DFT results

| compound | symmetry | system | method | remark | result |
|---|---|---|---|---|---|
| Be2F3I | Cm | +1.5% uniaxial strain along [010] | r²SCAN+D3(BJ) | - | volume 19 Å³ per atom |
| Ru2As3P | Pm | +1.2% biaxial strain in the (001) plane | HSE06 | - | theoretical band gap 0.8 eV |
| Sr3Ga3Ge2TaO14 | P321 | - | r²SCAN+D3(BJ) | without LO-TO splitting | highest zone-center phonon frequency 836 cm⁻¹ |
| NaTbS2 | R-3m | - | MACE-MPA-0 (machine-learned potential) | - | volume 23 Å³ per atom |
| Zr2HfS2Se4 | P3m1 | biaxially strained by -1.5% in the (0001) plane | r²SCAN+rVV10 | - | volume 24 Å³ per atom |
| RuCu4Al2 | I4mm | - | r²SCAN | - | density of states within about 0.2 eV of the Fermi level 0.738 states/eV per atom |
| AgCu3Al6 | P3m1 | - | SevenNet-0 (machine-learned potential) | - | shear modulus (Hill average) 11.36 GPa; Young's modulus (Hill average) 32.83 GPa; elastic constant C11 126.1 GPa; elastic constant C12 96.68 GPa; elastic constant C13 78.84 GPa; elastic constant C33 127.1 GPa |
| Pt5CuAl4 | P4/mmm | - | PBEsol | doubtful: the cell is unstable against strain in DFT | elastic constant C11 201.5 GPa; elastic constant C12 244.2 GPa; elastic constant C13 145.9 GPa; elastic constant C33 390.1 GPa; elastic constant C44 82.29 GPa |
| Pd5Ag4 | I4/mmm | - | PBEsol | - | density of states within about 0.2 eV of the Fermi level 0.539 states/eV per atom |
| CsRbNiF5 | Imm2 | - | PBEsol | - | net magnetic moment 0.1 μB per atom |
| In2Sc3AlN6 | Pm | - | PBEsol | - | bulk modulus 205 GPa |
| K4TaNb3N8 | P-4 | - | r²SCAN | - | onset of strong absorption (10 per μm) 2.909 eV; reflectance at 589 nm 21.46 %; refractive index at 589 nm 2.726; extinction coefficient at 589 nm 0.000; refractive index at 193 nm 2.197; extinction coefficient at 193 nm 1.245 |